Calculations on the niobium–indium complex (Nb_Hf–In_Hf) in monoclinic hafnium oxide (N↑ − N↓ equivalent to 1 μB at q = -1 and 2 μB at q = -2, higher-lying local minimum at q = -1) with HSE06 hybrid DFT (remark: the pair isn't bound at some charges) yield a trap level E_t − E_v (−1/−2) of 4.77 eV and a trap depth E_c − E_t (−1/−2) of 0.95 eV.
With HSE06 hybrid DFT, we obtain for F on C's site next to Sc on Si's site in 4H-SiC (space group P63mc) (in its lowest form at each charge) (remark: not checked against measurements) a trap level E_t − E_v (+2/+1) of 1.46 eV, a pressure derivative of the (+2/+1) level position above the valence-band maximum of 2 meV/GPa and a d[E_C − ε(+2/+1)]/dP of 0 meV/GPa.